Calculated properties

PBEsol ΔSCF on r2SCAN+rVV10 geometries run on aminated monoclinic HfO2(001), with 3.8 bridging NH2 and 3.8 bridging OH per nm², surface Hf atom (bonded to 5 O and N, and to O of the adsorbate; 1.2 Å below the adsorbate-free surface's top heavy atom) beside intact adsorbed HCOOH, coverage 0.95 per nm² (remark: its lab check passed, but had no case like this; the surface is metastable, as it has a lower form; at best metastable, as a reacted form is lower; less sure for a transition metal in a compound) finished: ΔEB(Hf 4f7/2) relative to the substrate line = -0.07 eV